Computed values

[r2SCAN] La3NTe3 (space group I4132): E_form = -1.49 eV atom⁻¹
[r2SCAN] RbBaZrNbO6 (space group R-3m): cell volume per atom = 14.1 Å3/atom
[r2SCAN] hexagonal Hf3AuN2 (space group P6_3/mmc, no. 194), (10-10) facet: surface energy γ = 1.73 J m⁻²
[r2SCAN+U] pre-perovskite PbTiO3 (space group I4/m): weighted surface energy of the Wulff shape = 0.49 J m⁻², percentage area of the main crystallographic form in the equilibrium habit = 56 %, equilibrium crystal shape (ECS) flatness = 1, particle elongation (Gibbs–Wulff construction) = 1.61, sphericity of the equilibrium crystal shape = 0.88, E_f of a 5 nm nanoparticle = -2.484 eV atom⁻¹
[HSE06] tetragonal AlNaGeO4 (space group I-4, no. 82): calculated energy band gap = 5.92 eV
[r2SCAN] Ti11Si5 (space group Amm2): E_form = -0.60 eV atom⁻¹
[r2SCAN] CuInUS3 (space group Cmcm) (remark: the magnetic order is undecided): maximum magnetic moment on an individual atom = 1.94 Bohr magnetons, μ_0M = 0.00 T, FM stabilisation energy against the most favourable competing order = -4 meV per magnetic atom
[r2SCAN+rVV10] trigonal Mg3Si2Se6 (space group P-31c, no. 163), (10-12) facet: surface energy γ = 0.60 J m⁻²
[HSE06] Ba2ZrSe4 (space group P42/ncm): calculated energy band gap = 1.19 eV
[r2SCAN+rVV10] Ti2Be17 (space group R-3m): volumetric mass density = 2.49 g/cm3, cohesive energy (E_coh) = 4.21 eV atom⁻¹, N(E_F) = 0.189 per eV per atom; vs expt.: density 2.46 g/cm³ (rhombohedral, X-ray density)
[r2SCAN+D4] rhombohedral ZrGeSi2Te6 (space group R3, no. 146): volumetric mass density = 5.23 g/cm3, E_compound − E_competing phases = 18 meV atom⁻¹
[r2SCAN] rhombohedral AuAg2F (space group R3m, no. 160): E_form = -0.64 eV atom⁻¹
[r2SCAN] hexagonal Ca9Sb2B3O9As (space group P6_3/mmc, no. 194): E_form = -2.61 eV atom⁻¹
[r2SCAN] tetragonal Zn2Be2Ni4Si (space group I4mm, no. 107): E_form = -0.33 eV atom⁻¹
[B3LYP] triclinic Sn15AcLaBa15O48 (space group P1, no. 1): cell volume per atom = 14.9 Å3/atom
[r2SCAN+rVV10] orthorhombic Ga5CoK (space group Cmcm, no. 63): volumetric mass density = 5.00 g/cm3, cohesive energy (E_coh) = 3.09 eV atom⁻¹, N(E_F) = 0.387 per eV per atom